Simulation summary

Formula, Case, Theory, Remark, Plane-resolved DOS at E = EF in cation plane no. 13 [per eV per cation], Plane-resolved DOS at E = EF in cation plane no. 14 [per eV per cation], Plane-resolved DOS at E = EF in cation plane no. 15 [per eV per cation], Plane-resolved DOS at E = EF in cation plane no. 16 [per eV per cation]
a shorted capacitor of tetragonal (P4mm) KNbO3 (001) between Au(001) electrodes, "16 cation planes thick, ending in NbO2 below and KO above, fcc Au strained to fit the film, abrupt single-domain model, polarized toward the top interface, reached by spontaneous reversal from the opposite polarity, planes counted from the interface that the polarization points away from", r2SCAN+rVV10, not checked against measurements, 0.0010, 3.9e-05, 0.012, 0.014
MFM capacitor of tetragonal (P4mm) KNbO3 (001) with its Ni-terminated NiAl(001) top and bottom electrodes shorted, "16 cation planes thick, ending in NbO2 below and KO above, CsCl-type NiAl strained to fit the film, abrupt single-domain model, polarized toward the top interface, reached by spontaneous reversal from the opposite polarity, planes counted from the interface that the polarization points away from", r2SCAN+rVV10, not checked against measurements, 0.0085, 0.00091, 0.15, 0.026